Within HSE06-D3//r2SCAN+rVV10, H2O adsorbed on β-Si3N4(0001) carrying 6.0 F atoms and 6.0 NH groups per square nanometre (molecularly adsorbed at 0.67 per nm²) (remark: not checked against measurements) is found to have an adsorbate binding energy E_b (more negative = stronger binding) of -0.39 eV.
Within r2SCAN+rVV10, O at the coincidence interface between Ir(111) and bilayer graphene (1 solute per 0.83 nm², 13:16 surface-cell coincidence, twist 13.9°, graphene strain -0.5% and -0.5%) (remark: not checked against measurements; an idealized interface, with no sites tried inside the graphene) is found to have a free-surface segregation energy from a substitutional site in bulk Ir (negative if bound) (solute on the graphene fracture surface) of -0.82 eV.
Within DFT-PBEsol, wurtzite AlN with Mg on 6.25% of the cation sites and Mo on 2.08% of the cation sites (stress-free, one quasi-random Al44Mg3MoN48 cell, single domain) (remark: not checked against measurements) is found to have an elastic stiffness constant C11 of 354 GPa, an elastic stiffness constant C12 of 134 GPa, an elastic stiffness constant C13 of 107 GPa, an elastic stiffness constant C33 of 308 GPa and an elastic stiffness constant C44 of 104 GPa.
Within detailed balance with unit sticking on r2SCAN+rVV10//rev-vdW-DF2, Al(CH3CH(CH2)CH3)2Cp(ads) on aluminum/cobalt-terminated CoAl(110) (remark: the same calculation in rev-vdW-DF2 missed its lab check on binding energies; the slab's lower magnetic state isn't used) is found to have a log10 k_des (s⁻¹) at 200 °C of -17.0, a log10 k_des (s⁻¹) at 300 °C of -10.4 and a log10 k_des (s⁻¹) at 400 °C of -5.8.
Within rev-vdW-DF2, an ordered monolayer of the thiol C6H6S (R-SH → RS* + H*, R = phenyl, H* on a surface anion) on bare anatase TiO2(101) slab (coverage 5.17 molecules nm⁻², 2 per surface cell) (remark: not checked against measurements) is found to have a per-molecule reaction energy ΔE_r (from the uncoated surface and gaseous reactant, ΔE_r < 0 favorable) of -0.63 eV and an area-normalised energy of reaction between the uncoated substrate and the vapour (negative when exothermic) of -3.3 eV/nm².
Within DFT-r2SCAN, O_i at the asymmetric 86° GB (8 -9 1 5)/(4 -3 -1 -15), hcp Ru (MLFF-screened site, rank 42 out of 143 counting from the most stable, areal solute concentration 0.97 atoms/nm²) is found to have a shortest O–Ru interatomic distance of 1.97 angstrom, a q_Bader(O solute) of -0.99 e and a Voronoi volume of the O solute of 11.2 Å^3.
The reaction O-H* + HfCl4 → O-HfCl3* + HCl at a full inhibitor layer of bis(dimethylamino)dimethylsilane (bound by SiMe2(NMe2)2 + H* → SiC4H12N* + C2H7N; 3.1 per nm²) on a-Ta2O5 (4.7 OH/nm²) (A = 1.27 nm², P = 10 Pa) was studied in transition-state theory on optB88-vdW//r2SCAN+rVV10 (remark: not checked against measurements; an unconfirmed saddle; one patch of a glass that a learned potential made; the separated products may be too high; the slab has a lower form; with estimated vibrations), where its log10(net TOF / s⁻¹) at 150 °C, without competing reactions equals -11.9, its log10(net TOF / s⁻¹) at 250 °C, without competing reactions equals -10.0 and its log10(net TOF / s⁻¹) at 350 °C, without competing reactions equals -8.7.
the gas-phase dissociative electron attachment e⁻ + Hf(MeCp)Me(OMe) → HfMe(OMe) + MeCp⁻ was studied in PBE0-D3(BJ)//ωB97X-D3(BJ) (remark: not checked against measurements), where its thermochemical threshold at 0 K equals 2.92 eV.
An In atom (neighbours O at 2.05, 2.07, 2.13, 2.29 and 2.45 Å; nearest metal Zn at 3.17 Å; 2.66 Å from the defect) at an O vacancy holding two H (charge +1; as two H on metals; the missing O was bonded to 1 Ga and 3 Zn; nearest metals Zn at 1.8 Å, Zn at 1.9 Å, Zn at 2.6 Å, Ga at 3.1 Å and In at 3.4 Å) in InGaZnO4 in the amorphous state was studied in LAK on r2SCAN geometries (remark: a learned potential made the glass; the structure isn't a minimum in HSE06; this form is never the stable one in HSE06), where its s-orbital spin population in the atom's PAW sphere equals -0.003 electrons, its spin-up minus spin-down p occupancy of the atom's PAW sphere equals -0.004 electrons and its atomic d spin population ρ_d within the PAW radius equals -0.001 electrons.
CHCHO on Cu(111) was studied in rev-vdW-DF2, where its sum of net atomic Bader charges over the adsorbate equals -0.75 e, its change in work function due to adsorption of one adsorbate per 0.9 nm² equals -0.16 eV and its highest harmonic vibrational frequency of the adsorbate equals 2928 cm^-1.
Within DFT-PBEsol, strontium-doped tetragonal Hf0.5Zr0.5O2 (space group P42/nmc) with Sr on 3.12% of its cation sites and compensating vacancies on 1.56% of its O sites (polar-phase (111) in-plane lattice, ε_∥ = +3%, this phase in its lowest-energy epitaxial orientation, single quasirandom Zr16Hf15SrO63 supercell) (remark: the same calculation in r2SCAN+rVV10 missed its lab check; the tetragonal cell is distorted, and is tetragonal only on average) is found to have an ε_r^S (static, mean) of 27.5, a zero-frequency out-of-plane permittivity, strain-clamped, with the fourfold axis roughly 55° from the film normal of 27.3, a lowest principal static κ at fixed strain of 19.5, an intermediate principal low-frequency dielectric constant at constant strain, ionic plus electronic of 29.1 and a largest principal static dielectric constant at fixed strain of 34.0.
An O atom (bonded to 1 Al at 1.71 Å and 2 Zn at 1.90 to 1.93 Å; 4.3 Å from the defect's centre; 0.1 Å into the amorphous Al2O3 from the interface) at an O vacancy with 2 N in place of 2 O beside it (charge 0; 1.3 Å into the amorphous Al2O3 from the interface) in a stack of all-amorphous Al2O3-on-InGaZn4O7 stack was studied in PBEsol ΔSCF on HSE06 geometries (remark: atoms' shifts narrowly missed their lab check; one small model of the interface; includes a wider rearrangement of the stack; atoms move off their sites), where its O 1s core-level shift relative to the same atom in the defect-free structure equals 0.01 eV, its initial-state component of the O 1s CLS vs. the same atom in the defect-free cell equals 0.05 eV and its ΔE_B^final(O 1s), screening term only, vs. the same atom without the defect equals -0.04 eV.
Within DFT-HSE06, a Si atom (bonded to 1 O at 1.66 Å and 3 Si at 2.34 to 2.38 Å; 0.8 Å into the Si from the interface) in a stack of SiO2 on (001)-oriented Si with 1.5% compressive biaxial strain applied (remark: one small model of the interface) is found to have a net charge on Si from ground-state IAO population analysis of 0.59 e.
An N atom (in C3H9AlNO; bonded to 2 H and Al; accepting an H bond from N, donating an H bond to N) of the adsorbed product of the step N-AlMe(OiPr)* + NH3 → N-Al(NH2)(OiPr)* + CH4 (earlier: AlMe2(OiPr) monomer binds at N-H and loses Me as CH4) on AlN(10-10) fully covered with Al-NH2 and N-H groups (one NH2 per top Al, one H per top N) (surface concentration Γ = 1.08 nm⁻²) was studied in r2SCAN+rVV10 (remark: the product may have lower forms), where its shortest N-H bond distance equals 1.01 angstrom, its N-H bond length (max) equals 1.02 angstrom, its interatomic distance between bonded N and Al atoms equals 1.82 angstrom, its H···acceptor distance of the hydrogen bond accepted from N equals 2.20 angstrom, its hydrogen-bond distance from the donated H to the N acceptor equals 2.20 angstrom and its height h above the top non-H atom of the adsorbate-free slab equals 1.0 angstrom.
An O atom (bonded to 1 Ga and 3 Zn; 3.30 Å from the defect) at an O vacancy (charge +2; the missing O was bonded to 4 Zn; nearest metals Zn at 2.1 Å, Zn at 2.4 Å, Zn at 2.5 Å, Zn at 2.9 Å and Ga at 3.0 Å) in Ga-Zn-O in the amorphous phase (Ga:Zn at. ratio 1:2) was studied in DFT-r2SCAN (remark: not checked against measurements; a learned potential made the glass; includes a lasting rearrangement of the glass; without the cell's charged background, about 0.2 eV higher per unit of positive charge; with the core hole its sign may differ), where its O 1s XPS binding energy shift (initial-state approximation) referenced to the mean of all O sites in the defect-free film equals 0.20 eV and its initial-state O 1s core-level binding energy shift relative to the same atom in the defect-free structure equals 0.03 eV.
Within r2SCAN with a full core hole, an O atom (neighbours Zn at 2.00 Å (which has 5 O), Zn at 2.03 Å (4 O), In at 2.11 Å (5 O), In at 2.19 Å (5 O)) in non-crystalline In–Ga–Zn oxide with [In]:[Ga]:[Zn] = 2:1:1 (quenched sample no. 4, free of defects, convolved with a 1 eV broadening function, energies calibrated on the observed peak of ZnO) (remark: not checked against measurements; a learned potential made the glass) is found to have a cross section at the 1st of 4 maxima in the O K-edge NEXAFS spectrum of 0.82 Mb, an O K-edge XAS peak cross-section (peak 2 of 4) of 0.76 Mb, an absolute height of the 3rd of 4 oxygen K-edge absorption peaks of 0.74 Mb and a cross section at the 4th of 4 maxima in the O K-edge XANES of 0.45 Mb.
Within r2SCAN-D4//ωB97X-D3(BJ), the gas-phase dissociation 1,3-C4H6 → CH2CHCHCH + H (parent molecule: 1,3-butadiene) (remark: not checked against measurements) is found to have a bond strength (BDE, 0 K) of 4.54 eV.
Within DFT-r2SCAN, oxygen atom occupying an interstitial hole at the Σ3 (112)[1-10] symmetric tilt CSL boundary in CsCl-structure IrAl (lowest-energy interstitial site, one solute atom per 0.88 nm²) (remark: not checked against measurements) is found to have a ΔE_seg (bulk interstitial reference in IrAl, negative = segregation favored) of -2.06 eV.
oxygen vacancy in amorphous In–Ga–Zn–O (In:Ga:Zn = 1:2:1) (independent structural model 1 with 171 atoms) was studied in HISS (remark: a learned potential made the glass; not checked against measurements), where its long-range diffusion barrier relative to the most stable site, q = +2 equals 1.48 eV.
Within rev-vdW-DF2, HI* + * → H* + I* on Mo(110), with * a surface site (remark: not checked against measurements) is found to have a Δ_rE for separately adsorbed species of -2.44 eV.
Within PBE0-D3(BJ), the gas-phase reaction In(CH2tBu)Cl2 → InCl2 + CH2tBu (remark: not checked against measurements) is found to have a ΔH_diss(298 K) of the bond of 247.2 kJ mol⁻¹ and an entropy change of the reaction at 298 K and 1 bar of 193 J/(mol K).
A Zn atom (bonded to 4 O; 3.94 Å from the defect) at an O vacancy holding two H (charge 0; as two H on metals; the missing O was bonded to 1 In, 1 Ga and 2 Zn; nearest metals Ga at 1.9 Å, Zn at 2.1 Å, Zn at 2.1 Å, In at 2.4 Å and Zn at 3.3 Å) in amorphous In-Ga-Zn oxide (In:Ga:Zn = 2:1:3) was studied in LAK on r2SCAN geometries (remark: such values missed their lab check; a learned potential made the glass), where its electric quadrupole interaction constant C_Q(⁶⁷Zn) equals 29.3 MHz.
A gain peak (mostly the bend of CH bonded to two C) in the infrared difference spectrum (after less before, reacting groups only, field normal to the surface, 20 cm-1 line width) of the step O-H* + SiPh(OMe)3 → O-SiPh(OMe)2* + MeOH on OH-terminated α-cristobalite SiO2(101) with 4.9 single Si-OH groups per nm² (simulation cell of 1.6 nm²) was studied in r2SCAN+rVV10 (remark: such values missed their lab check in r2SCAN+rVV10; the product may have lower forms), where its wave number (harmonic) equals 1459 cm^-1.
Within r2SCAN ΔSCF, an O atom (of a hydroxyl; neighbours Ga at 1.83 Å (which has 4 O), In at 2.16 Å (6 O); H at 1.004 Å; 1.0 Å from the defect) at interstitial H (charge +1; as a hydroxyl; nearest metals Ga at 2.3 Å, Ga at 2.5 Å, Ga at 2.6 Å, In at 2.7 Å and In at 3.5 Å) in non-crystalline In–Ga–Zn oxide with [In]:[Ga]:[Zn] = 2:2:1 (remark: a learned potential made the glass; includes a lasting rearrangement of the glass; without the cell's charged background, about 0.2 eV higher per unit of positive charge) is found to have an E_B(O 1s) − ⟨E_B(O 1s, defect-free film)⟩ of 1.42 eV.